DFT results

When the gas-phase dissociative electron attachment e⁻ + Ru(C4H6)(CO)3 → Ru(CO)3⁻ + 1,3-C4H6 (ligand: butadiene) is calculated with PBE0-D3(BJ)//ωB97X-D3(BJ) (remark: not checked against measurements), the thermochemical threshold energy at 0 K is 0.94 eV.
When Si-O bond breaking by H3PO4(aq) plus H3O⁺(aq) in SiO2 modeled as a SiF3-OSiH3 cluster (3 further explicit waters, etchant at 1 mol/L, its parts already together, associative path) is calculated with ωB97M-V/SMD//B3LYP-D4 (remark: this method missed its lab check; no saddle was found, so a constrained structure stands in for it), the Gibbs energy of the third transition state relative to the separated reactants (Si-O breaks, 25 °C) is 51.5 kJ/mol.
We ran transition-state theory on r²SCAN+rVV10 on the reaction Si-H* + GeCl4 → Si-GeCl3* + HCl on H-terminated Si(100)-(2×1), one H per surface dimer atom (1.18 nm² cell, gas at 10 Pa) (remark: this method missed its lab check on sticking probabilities; other bonds change too; with estimated vibrations) and found that its log10 of the net rate per site in s⁻¹, ignoring competing reactions (150 °C) is -14.6, its log10 of the net rate per site in s⁻¹, ignoring competing reactions (250 °C) is -11.6, its log10 of the net rate per site in s⁻¹, ignoring competing reactions (350 °C) is -9.5 and its log10 of the net rate per site in s⁻¹, ignoring competing reactions (450 °C) is -7.9.
We ran ωB97M-V//r²SCAN+rVV10 on the reaction O-H* + SiH4 → O-SiH3* + H2 (first ligand exchange) on hydroxylated α-cristobalite SiO2(101) with 4.9 single silanols per nm² (1.63 nm² cell) (remark: not checked against measurements) and found that its adsorption energy before reaction (negative if bound) is -0.24 eV, its reaction energy (from the separated reactants to the separated products) is -0.88 eV, its reaction energy (from the separated reactants to the adsorbed products, before desorption) is -0.94 eV and its desorption energy of the gaseous product is 0.06 eV.
We ran CCSD(T)//ωB97X-D3(BJ) on the gas-phase DEA reaction FeF(CO)2 + e⁻ → Fe(CO)2⁻ + F (remark: not checked against measurements; a ground state's spin is unsure; spin-contaminated) and found that its thermochemical threshold energy at 0 K is 4.06 eV.
When the Br–vacancy complex in Mo (No. 229) (Br next to 14 Mo) is calculated with r²SCAN+rVV10 on rescaled r²SCAN geometries (remark: not checked against measurements; the small cell strains the interstitial, raising its energy), the binding energy of interstitial Br to the vacancy (positive if they attract, without zero-point energy) is 8.49 eV and the binding energy of interstitial Br to the vacancy (positive if they attract, with zero-point energy from r2SCAN) is 8.53 eV.
When the aqueous cleavage of the Si-O bond of SiF2-O in the ring SiF2O(SiH2O)4 (a cluster model of SiO2) by F⁻ (3 further explicit waters, etchant at 1 mol/L, associative path) is calculated with r²SCAN-D4/SMD//B3LYP-D4 (remark: this method missed its lab check), the Gibbs energy barrier at 25 °C (largest rise from the reactants or any minimum reached first) is 35.5 kJ/mol and the log10 of the Eyring rate per bond in s⁻¹ (25 °C, 1 mol/L of etchant) is 6.6.
When a single N-for-O substitution in amorphous-phase InGaZnO4 (at an O site originally bonded to Ga at 1.84 Å, Zn at 1.96 Å, In at 2.19 Å) is calculated with HSE06 (remark: a learned potential made the glass; not checked against measurements, and a related check on crystals missed; a single hole may be bound too weakly; one site in one model; includes a lasting rearrangement of the glass), the effective correlation energy U is 0.81 eV.
When a chlorine interstitial in Ta (No. 229) (most stable site, Cl next to 6 Ta, Cl taken from Cl2 gas) is calculated with r²SCAN+rVV10 on rescaled r²SCAN geometries (remark: not checked against measurements), the solution energy (without zero-point energy) is 1.28 eV and the solution energy (with zero-point energy from r2SCAN) is 1.34 eV.
When the gas-phase dissociative ionization e⁻ + Zr(tBu)Cl3 → ZrCl3 + tBu⁺ + 2 e⁻ is calculated with PBE0-D3(BJ)//ωB97X-D3(BJ) (remark: not checked against measurements), the thermochemical threshold energy at 0 K is 9.28 eV.
We ran B3LYP-D4/C-PCM with no outer waters on [MnF(H2O)5]2+ in water (octahedral, quintet) and found that its bond length from Mn to F is 1.760 Å, its shortest bond length from Mn to water is 1.968 Å and its longest bond length from Mn to water is 2.142 Å.
When the dissociation of adsorbed SiF2I into adsorbed SiFI and F on Ni/Si-terminated NiSi(010) (b < a < c setting) is calculated with optB88-vdW//rev-vdW-DF2 (remark: the same calculation in rev-vdW-DF2 missed its lab check), the activation barrier from the adsorbed reactant is 0.46 eV.
When the reaction N-H* + AlCl3 → N-AlCl2* + HCl on amorphous Si3N4 with 4.3 NH2 and 4.3 NH per nm² (1.16 nm² cell, gas at 10 Pa) is calculated with transition-state theory on HSE06-D3(BJ)//r²SCAN+rVV10 (remark: r2SCAN+rVV10 missed its lab check on sticking probabilities; its edge-sharing tetrahedra may be unusually reactive; one patch of a glass that a learned potential made; the adsorbed by-product has given its proton to another atom; the slab has a lower form), the log10 of the reverse rate constant in s⁻¹ (250 °C) is 8.0.
When rock-salt GaN co-doped with 8.33 at.% Mg and 8.33 at.% Zr (cation basis) (stress-free, one quasi-random Ga40Mg4Zr4N48 cell) is calculated with PBEsol (remark: not checked against measurements), the lattice constant a is 4.271 Å.
We ran r²SCAN+rVV10 on polar orthorhombic (Pca21) Hf0.5Zr0.5O2 with Gd on 6.25% of the cation sites and compensating vacancies on 1.56% of the O sites ((111) film at +3% biaxial strain, one quasi-random Hf15Zr15Gd2O63 cell) and found that its density is 7.949 g/cm³ and its effective polar phonon frequency is 252 cm-1.
We ran HSE06 on r²SCAN geometries on an O atom (bonded to 3 Ga and 1 Zn; 2.79 Å from the defect) at interstitial H (charge +1; as a hydroxyl; nearest metals Ga at 2.3 Å, Zn at 2.5 Å, Ga at 2.5 Å, Ga at 2.5 Å and Zn at 2.8 Å) in a-InGaZnO (In:Ga:Zn = 1:4:1) (remark: such values missed their lab check; a learned potential made the glass) and found that its quadrupole coupling C_Q of ¹⁷O is 2.76 MHz.
We ran transition-state theory on rev-vdW-DF2//r²SCAN+rVV10 on HfCl4 adsorbed on a full inhibitor layer of aniline (bound by aniline + OH* → C6H6N* + H2O; 4.2 per nm²), less one molecule per cell, on amorphous HfO2 surface with an OH density of 6.7 nm⁻² (1.19 nm² cell, gas at 10 Pa) (remark: not checked against measurements; it binds more strongly between the inhibitors; one patch of a glass that a learned potential made; rates may be too high at low temperature; with estimated vibrations) and found that its log10 of the equilibrium fractional coverage by the intact molecule, ignoring reactions (250 °C) is -10.0.
When substitutional Sc at the Mo site 3.1 Å below the Si-terminated (112) surface of tetragonal MoSi2 is calculated with rev-vdW-DF2 (remark: this method missed its lab check on pure metals), the substitution energy (Sc taken from solid Sc, Mo returned to solid Mo) is 0.55 eV and the segregation energy (from the like site 5.0 Å deep, negative if this site is favored) is -0.72 eV.
We ran LAK on r²SCAN geometries on a Zn atom (bonded to 5 O; 3.37 Å from the defect) at an O vacancy (charge 0; the missing O was bonded to 1 In and 3 Zn; nearest metals In at 1.7 Å, Zn at 1.8 Å, Zn at 1.9 Å, Zn at 2.3 Å and Zn at 3.4 Å) in amorphous ternary oxide containing indium and zinc in a mole ratio of 1 to 3 (remark: such values missed their lab check; a learned potential made the glass) and found that its quadrupole coupling C_Q of ⁶⁷Zn is -13.5 MHz.
When an O atom (bonded to 3 In and 1 Ga; 3.50 Å from the defect) at an O vacancy holding one H (charge +1; as H on metal; the missing O was bonded to 1 In and 2 Ga; nearest metals Ga at 2.1 Å, In at 2.3 Å, Ga at 2.7 Å, Ga at 3.3 Å and In at 3.5 Å) in amorphous ternary oxide containing indium and gallium in a mole ratio of 3 to 1 is calculated with r2SCAN (remark: such values missed their lab check; a learned potential made the glass), the quadrupole coupling C_Q of ¹⁷O is -2.50 MHz and the field-gradient asymmetry η is 0.80.
When Zn-Ta co-doped wurtzite AlN with 25% Zn and 12.5% Ta on the cation sites (stress-free, one quasi-random Al30Zn12Ta6N48 cell) is calculated with r2SCAN (remark: not checked against measurements), the lattice constant a is 3.193 Å and the lattice constant c is 5.088 Å.
When Co (P63/mmc) (under a constant hydrostatic pressure of 8 GPa) is calculated with RPBE, the lattice constant a is 2.486 Å and the lattice constant c is 4.019 Å.
We ran a collision-limit estimate on CCSD(T)//PBE0-D3(BJ) on the gas-phase reaction SeCl(OMe) → SeCl + OMe (remark: not checked against measurements) and found that its log10 of an upper bound on the high-pressure rate constant in s⁻¹ (200 °C) is -8.0, its log10 of an upper bound on the high-pressure rate constant in s⁻¹ (300 °C) is -3.5 and its log10 of an upper bound on the high-pressure rate constant in s⁻¹ (400 °C) is -0.4.
When BaSnO3 in its perovskite form (stress-free, space group I4/mcm) is calculated with PBEsol (remark: not checked against measurements; its symmetry isn't settled), the lowest zone-center optical phonon (20-atom cell, no LO-TO splitting) is 20 cm-1 and the highest zone-center optical phonon (20-atom cell, no LO-TO splitting) is 734 cm-1.